DFT results

When the etch step (*Si)GeF3 + HF(g) → *SiH + GeF4(g) (HF breaking the last Ge-Si back bond; once the site has reacted with 2 F2; Ge in place of the reacting Si atom) on (2×1)-reconstructed Si(100) carrying one F on every dimer atom (1.18 nm² supercell) is calculated with ωB97M-V//r2SCAN+rVV10 with a CCSD(T) cluster correction (remark: not checked against measurements), the adsorption energy of the reactant in the initial state, negative when bound is -0.34 eV, the overall reaction energy, separated reactants to separated products is 0.05 eV, the energy of reaction from the isolated reactants to the adsorbed products, without desorption is -0.44 eV and the desorption energy of the gaseous reaction product is 0.49 eV.